Co2BiSrO6 (C2)
functional: r2SCAN
volume: 14.3 Å^3/atom

MoTl3Cl5 (C2)
functional: r2SCAN
volume: 30.3 Å^3/atom

InNiF6 (P-1)
functional: r2SCAN+U
remark: the magnetic order is undecided
net magnetization: 0.12 Bohr magnetons per atom

Fe2RhIr (Fm-3m)
functional: r2SCAN
density: 12.71 g/cm³
E_hull (compound itself excluded from the hull): 4 meV per atom
energy of cohesion: 5.69 eV/atom
DOS at E_F: 0.28 per eV per atom

FeCoP (P-62m)
functional: PBE
volume: 10.9 Å^3/atom

Ca4Fe4O11 (Pm)
functional: r2SCAN
volume: 11.4 Å^3/atom

Au3BO3 (R-3c)
functional: r2SCAN
bulk elastic modulus: 89 GPa

NiScP (Pnma)
functional: r2SCAN
density: 5.39 g/cm³
energy of cohesion: 5.30 eV/atom
DOS at E_F: 0.05 per eV per atom